First-principles data

When monoclinic C8H12BrN3O3S (space group P2_1) is calculated with r²SCAN+rVV10, the N 2p electron count per atom (filled states) is 3.4, the barycentre of the filled part of the N 2p band referenced to the valence band edge Ev is -6.12 eV, the S 3p electron count per atom (filled states) is 4.0, the barycentre of the filled part of the S 3p band referenced to the valence band edge Ev is -2.17 eV, the Br 4p electron count per atom (filled states) is 5.7 and the barycentre of the filled part of the Br 4p band referenced to the valence band edge Ev is -0.68 eV. When monoclinic HfTi3N2 (space group C2/m) is calculated with r2SCAN, the average volume of hafnium atoms by Bader partitioning is 12.9 Å³, the average volume of titanium atoms by Bader partitioning is 14.3 Å³ and the average volume of nitrogen atoms by Bader partitioning is 11.7 Å³. We ran r2SCAN on orthorhombic SrCa4Ir (space group Immm) and found that its reflectivity (450 nm) is 39 %, its reflectivity (550 nm) is 53 %, its reflectivity (633 nm) is 58 % and its reflectivity (650 nm) is 60 %. When triclinic CsHgPd2F8 (space group P-1) is calculated with HSE06, the maximum magnitude of the atomic-sphere moment μ(Pd) is 0.30 μB. When tetragonal MgTiAuIn (space group P4mm) is calculated with r2SCAN, the g(EF) is 0.37 per eV per atom. When triclinic AcTcO4F2 (space group P1) is calculated with r2SCAN, the average volume of actinium atoms by Bader partitioning is 21.9 Å³, the average volume of technetium atoms by Bader partitioning is 11.3 Å³, the average volume of oxygen atoms by Bader partitioning is 17.6 Å³ and the average volume of fluorine atoms by Bader partitioning is 17.0 Å³. When monoclinic Cs2BaCu2Cl6 (space group C2/m) is calculated with r²SCAN+rVV10, the me* is 0.48 m₀. When tetragonal MnPt2Zn (space group I4/mmm) is calculated with r2SCAN, the unscreened plasma frequency is 3.85 eV, the vF,rms is 6.41 ×10⁵ m/s, the bulk resistivity × electron mean free path is 22.9 ×10⁻¹⁶ Ω m², the minimum unscreened plasma frequency is 3.41 eV, the maximum plasma frequency is 4.61 eV and the resistivity–mean free path product along the best axis is 16.9 ×10⁻¹⁶ Ω m².